Compound & Space group & System & Theory & Remark & Result \\
\hline
wurtzite GaN & P63mc & Cd on Ga's site next to In on Ga's site, charge +1, spin 1, about C1 symmetry, nucleus: In with 4 N at 2.10 to 2.12 Å, part of the defect, 5.15 Å from the atom with the most spin & PBEsol on HSE06 geometries & - & ¹¹⁵In nuclear quadrupole coupling constant 65.3 MHz; Voronoi spin population of the atom 0.003 electrons \\
polar orthorhombic (Pca21) ZrO2 with Sr on 6.25% of the cation sites and Mo on 6.25% of the cation sites & - & stress-free, one quasi-random Zr28Sr2Mo2O64 cell, uniform polarization reversal with oxygen crossing the cation planes, through Pbcm & HSE06 on r2SCAN+rVV10 geometries & not checked against measurements & barrier height for polarization switching 138.9 meV per formula unit \\
Al(C$_2$H$_5$)I(ads) → Al(C$_2$H$_5$)(ads) + I(ads) on Al/Cu-terminated θ-CuAl$_2$(101) & - & - & harmonic transition-state theory on optB88-vdW//rev-vdW-DF2 & the same calculation in rev-vdW-DF2 missed its lab check on barriers & log₁₀ of the forward rate constant k$_f$ (s⁻¹) at 200 °C 9.0; log₁₀ of the forward rate constant k$_f$ (s⁻¹) at 300 °C 9.6; log₁₀ of the forward rate constant k$_f$ (s⁻¹) at 400 °C 10.0; 300 °C reverse rate constant per site at unit coverages, log10(k/s⁻¹) 9.3 \\
2H-WS2 & P63/mmc & C on S's site next to a vacancy of S, 2H polytype, at the measured lattice, charge -1, Cs but nearly C3v symmetry, local vibrational mode: the 3rd highest of 3 & r²SCAN & - & wave number within the harmonic approximation 552 cm^-1; harmonic wavenumber ν̃ with the defect's carbon-12 atom replaced by carbon-13 533 cm^-1 \\
ZnO(10$\bar{1}$0) (wurtzite), fluorinated, 11.9 F per square nanometre & - & N atom (bonded to 2 H and C, and to Zn of the surface; donating an H bond to F) of intact adsorbed aniline, coverage 0.75 per nm² & r2SCAN on r2SCAN+rVV10 geometries & the surface is metastable, as it has a lower form; a bond of the surface opens & Q$_{Bader}$ of N (ground state) -1.25 e; Bader charge on N in the core-hole state, including the charge of the hole -1.29 e; Bader electrons gained by the adsorbate upon core-hole creation (overestimates the charge transfer) 0.19 \\
hydroxylated monoclinic HfO$_2$($\bar{1}$11), with 2.3 terminal OH and 2.3 bridging OH per nm² & - & reaction OH* + N2H4 → NHNH2* + H2O (surface group's replacement), 1.31 nm² cell & RPBE//r2SCAN+rVV10 & not checked against measurements & reactant adsorption energy (negative if bound) -0.85 eV; net energy change from isolated reactants to isolated products 0.20 eV; reaction energy from isolated reactants to adsorbed products (before desorption) -0.06 eV; desorption energy of the gas-phase product 0.27 eV \\
one Br guest atom on free-standing monolayer 1H-MoS$_2$ in which one S of the top face is swapped for O & - & where it lands from above & rev-vdW-DF2 on r2SCAN+rVV10 geometries & - & magnetic moment from the integrated net spin density 1 Bohr magnetons \\
bare Pt(111) & - & surface Pt atom (bonded to 9 Pt, and to C of the adsorbate; 0.2 Å above the adsorbate-free surface's top heavy atom) beside the adsorbed product of the step AlMe2(OiPr) → AlMe(OiPr)* + Me*, coverage 0.94 per nm² & PBEsol ΔSCF on r2SCAN+rVV10 geometries & its lab check passed, but had no case like this; the program warned about the relaxation's electronic state; the product may have lower forms & Pt 4f7/2 core-level binding energy (CLBE, Fermi-level reference, aligned to one measured peak) 71.37 eV; Pt 4f7/2 BE shift from the substrate signal 0.31 eV \\